Simulation summary

Formula, Case, Theory, Remark, ΔE_TS (vs. separated reactants) [eV], Energy barrier with respect to the adsorbed state [eV]
clean (110) surface of tungsten, "reaction [C4H9S]* + MoO2(acac)2 → acac* + [C4H9S]MoO2(acac) (MoO2(acac)2 = bis(acetylacetonato)dioxomolybdenum) at a full inhibitor layer of butanethiol (bound by BuSH → C4H9S* + ½ H2; 6.1 per nm²), less one molecule per cell,, 1.48 nm² cell", optB88-vdW//r2SCAN+rVV10, "not checked against measurements; from a constrained structure, not a true saddle; its electronic state is in doubt; the reference layer relaxed to a lower form", 3.04, 4.18